With rVV10, we obtain for a sheet of Ti2SbTe2 in R-3m (1 layer) a ΔE$_f$ of -0.40 eV/atom.
With rVV10, we obtain for Pt$_3$TeS$_5$ in No. 8 a ΔE$_f$ of -0.42 eV/atom.
With HSE12, we obtain for a (100)-oriented film of Pd$_4$AgSn (~8 Å thick, indexed on the ordered crystal's axes) a computed band gap of 0.00 eV.
Calculations on a C-for-N substitution (C$_{N}$) (next to 3 Mo and 3 V) in TiVMo$_2$N$_4$ in No. 187 (1 out of 16) with DFT-PBEsol yield a substitutional energy of 1.56 eV.
Calculations on the (100) surface of Ta2Mo in C2/m (12.0 Å film) with HSEsol yield a computed band gap of 0.00 eV.
With DFT-r2SCAN, we obtain for the (110) surface of YbPtSb in F-43m (9.2 Å film) (remark: doubtful) an E$_{surf}$ of 1.00 J/m².
Calculations on a neutral Cu-site vacancy (v$_{Cu}$) in VCuGa$_2$ in No. 123 (periodic cell with 32 atoms) with DFT-r2SCAN yield a near-Fermi-level density of states (DOS, window half-width ≈ 0.4 eV) of 0.360 states/eV per atom.
With PET-OMAD-S (machine-learned potential), we obtain for MgBeSi$_2$AsP$_3$ in No. 1 a ΔE$_f$ of -0.32 eV/atom.